Simulation summary

formula, method, result
"AlGaN (18.75% Al)–AlN heterointerface, pseudomorphic on In0.125Al0.875N(10−10)", HSE06 + spin-orbit coupling, electron barrier from the first layer into the second 0.995 eV; computed first layer's gap 3.72 eV; computed second layer's gap 5.45 eV
"In0.625Ga0.375As0.375P0.625–InAlAs (62.5% In) heterointerface, pseudomorphic on In0.625Al0.375As(001)", HSE06 + spin-orbit coupling, electron barrier from the first layer into the second 0.129 eV; hole barrier from the first layer into the second 0.0450 eV; computed first layer's gap 0.960 eV; computed second layer's gap 1.13 eV
"Al0.6875Ga0.3125P0.25Sb0.75–GaAsSb (50% Sb) heterointerface, pseudomorphic on InP(001)", HSE06 + spin-orbit coupling, electron barrier from the first layer into the second -0.427 eV; hole barrier from the first layer into the second -0.105 eV; computed first layer's gap 1.27 eV; computed second layer's gap 0.741 eV
"GaAs–In0.125Al0.5Ga0.375As0.6875P0.3125 heterointerface, pseudomorphic on GaAs(001)", HSE06 + spin-orbit coupling, electron barrier from the first layer into the second 0.254 eV; hole barrier from the first layer into the second 0.406 eV; computed first layer's gap 1.30 eV; computed second layer's gap 1.96 eV